Simulation summary

We ran r²SCAN ΔSCF on r²SCAN+rVV10 geometries on a surface Ti atom (bonded to H and 8 Si; 0.1 Å below the adsorbate-free surface's top heavy atom) beside intact adsorbed acetone on bare C54-TiSi2(001) (coverage 0.64 per nm²) (remark: its lab check passed, but had no case like this; the thin slab distorts; the surface is metastable, as it has a lower form; its calibration, in a metal, may not carry over) and found that its core-level Ti 2p3/2 binding energy (from the Fermi level, calibrated to one measured line) is 453.69 eV.